Computed values

reduced-density amorphous InGaZnO₄ (ρ = 5.24 g cm⁻³), Ga atom (bonded to 4 O; 3.56 Å from the defect) at interstitial H (charge -1; as H on metal; nearest metals Zn at 1.6 Å, Zn at 1.7 Å, Ga at 2.7 Å, Zn at 3.1 Å and In at 3.1 Å) by HSE06 on r2SCAN geometries (remark: such values missed their lab check; a learned potential made the glass; usually not the lowest form at this charge) -> quadrupole coupling C_Q of ⁷¹Ga 12.0 MHz